| Formula | Space group | System | Functional | Result |
|---|---|---|---|---|
| ZnCuRhMg | Pmmm | - | DFT-PBEsol | formation energy -0.32 eV/atom |
| Zr2MnZn | P4/mmm | at 7.5 GPa | DFT (LDA) | computed band gap 0.00 eV |
| SbGaO₃ | Pnma | - | PET-OMat-S (machine-learned potential) | volume 11.8 Å³/atom |
| ZnP2 | R3m | +0.5% biaxial strain in the (11-20) plane | DFT-PBEsol | density of states within about 0.2 eV of the Fermi level 0.310 states/eV per atom; mean Fermi velocity 9.839 10⁵ m/s; energy relative to the unstrained cell 0.306 meV/atom; mean in-plane stress, positive in tension 0.810 GPa |
| Ru₂CeCP | Cmcm | - | DFT-PBEsol | volume 14.6 Å³/atom |
| Na2ZnBr4 | Cmmm | - | GLLB-SC | computed smallest direct gap 5.510 eV |
| Cu6Si | P4/mmm | - | PET-OMat-S (machine-learned potential) | formation energy 0.04 eV/atom |
| NiIr₃Si₂ | I-42d | - | DFT-HSE06 | computed band gap 0.00 eV |
| BeSe | P63/mmc | at 2 GPa | DFT-PBEsol | hole mass (harmonic mean over directions) 0.386 m_e |
| Ni₉Pt₂Co | P4/mmm | +1.6% [100] uniaxial strain, lateral dimensions fixed | DFT-r2SCAN | density of states within about 0.4 eV of the Fermi level 1.111 states/eV per atom; spin polarisation near the Fermi level -72.09 %; largest spin moment on one atom 2.061 μB; energy relative to the unstrained cell 2.428 meV/atom; uniaxial stress, positive in tension 4.664 GPa |
| Sn₃Bi₂Sb₆ | R3m | at 2 GPa | DFT-HSE06 | computed band gap 0.00 eV |
| C₂H₄O₂SSe | Pc | -3% uniaxial deformation along [010] | HSE06+D3 | computed smallest direct gap 4.687 eV |